Simulation summary

r2SCAN gives an O atom (bonded to 2 Ga and 1 Zn; 3.89 Å from the defect) at interstitial H (charge +1; as a hydroxyl; nearest metals Ga at 2.4 Å, Ga at 2.6 Å, Zn at 2.7 Å, Zn at 2.9 Å and In at 3.2 Å) in underdense amorphous InGaZnO4 of density 4.75 g/cm³ (remark: such values missed their lab check; a learned potential made the glass) a ¹⁷O C_Q of 3.42 MHz and a η (EFG) of 0.59.